First-principles data

1. Au2F8Mg (C2/m, No. 12), free-standing 2D crystal, 1-layer: r²SCAN+rVV10 energy of cleavage 0.4 J m⁻²